{"formula": "tetragonal Cd₂GeP₄Si", "sg": "I-4", "xc": "HSE06", "atomic volume [Å3/atom]": 21.8}
{"formula": "rhombohedral Cu₂PdTi₂Zn₂", "sg": "R-3m", "xc": "PET-OMat-S (machine-learned potential)", "atomic volume [Å3/atom]": 14.3}
{"formula": "tetragonal Au₃BaGe", "sg": "I4mm", "xc": "PET-OMAD-S (machine-learned potential)", "atomic volume [Å3/atom]": 22.7}
{"formula": "monoclinic CrRhTaV₃", "sg": "Pm", "xc": "HSE06", "atomic volume [Å3/atom]": 13.6}
{"formula": "Ga2SSe2", "sg": "Cm", "xc": "PBEsol", "atomic volume [Å3/atom]": 23.5}
{"formula": "tetragonal NiPb₂SnSr", "sg": "I4mm", "xc": "r2SCAN", "atomic volume [Å3/atom]": 26.5}
{"formula": "monoclinic FeNb₂TaZr₂", "sg": "C2/m", "xc": "PBEsol", "atomic volume [Å3/atom]": 18.1}
{"formula": "tetragonal AuTi₂", "sg": "I4/mmm", "xc": "PBEsol", "atomic volume [Å3/atom]": 16.6}
{"formula": "ZnMoN2", "sg": "P63/mmc", "xc": "MACE-MPA-0 (machine-learned potential)", "atomic volume [Å3/atom]": 10.2}
{"formula": "monoclinic CdHgS₅Zn₃", "sg": "Pm", "xc": "r2SCAN", "atomic volume [Å3/atom]": 21.9}
{"formula": "monoclinic TaW₂", "sg": "C2/m", "xc": "EAM (force field)", "atomic volume [Å3/atom]": 16.5}
{"formula": "tetragonal AgAl₃Co₂", "sg": "P4/mmm", "xc": "SevenNet-l3i5 (machine-learned potential)", "atomic volume [Å3/atom]": 13.3}
{"formula": "rhombohedral Bi₃Na₃S₈Zr", "sg": "R-3m", "xc": "HSE06", "atomic volume [Å3/atom]": 24.8}
{"formula": "monoclinic Br₆CaSn₂", "sg": "C2/m", "xc": "rVV10", "atomic volume [Å3/atom]": 33.6}
{"formula": "monoclinic BeCd₂Mg₃S₃Te₃", "sg": "Cm", "xc": "PBEsol", "atomic volume [Å3/atom]": 26.2}
{"formula": "tetragonal AlLa₅Mg₄", "sg": "P4/mmm", "xc": "r2SCAN", "atomic volume [Å3/atom]": 30.7}
{"formula": "orthorhombic MoNbTa₇", "sg": "Imm2", "xc": "SevenNet-l3i5 (machine-learned potential)", "atomic volume [Å3/atom]": 18.0}
{"formula": "orthorhombic AgMg₂Y", "sg": "Imm2", "xc": "OFR2", "atomic volume [Å3/atom]": 21.6}
{"formula": "tetragonal CdMg₂O₄Zn", "sg": "I-42m", "xc": "r2SCAN+D3(BJ)-ATM", "atomic volume [Å3/atom]": 12.7}
{"formula": "monoclinic ordered ZrSe₀.₇₅S₀.₂₅", "sg": "C2", "xc": "r2SCAN", "atomic volume [Å3/atom]": 19.6}
{"formula": "tetragonal Al₇CaSr₂", "sg": "P-4m2", "xc": "SevenNet-0 (machine-learned potential)", "atomic volume [Å3/atom]": 24.7}
{"formula": "tetragonal AlAu₂CaGa", "sg": "I-4m2", "xc": "PBEsol", "atomic volume [Å3/atom]": 19.9}
{"formula": "cubic Co₄Cr₃Ge₄Mn₅", "sg": "P-43m", "xc": "PBEsol", "remark": "doubtful", "atomic volume [Å3/atom]": 11.5}
{"formula": "tetragonal Au₅ScY₄", "sg": "P4/mmm", "xc": "PBEsol", "atomic volume [Å3/atom]": 21.7}